DFT results

According to DFT (r2SCAN), TaWC2 (P4/mmm) (+1.5% biaxial strain in the (001) plane) has a lowest zone-centre optic mode frequency (negative when imaginary) of 102.9 cm-1. At the MACE-MPA-0 (machine-learned potential) level, PtCoSi2 (Pmn21) shows a lowest zone-centre optic mode frequency (negative when imaginary) of 71.03 cm-1.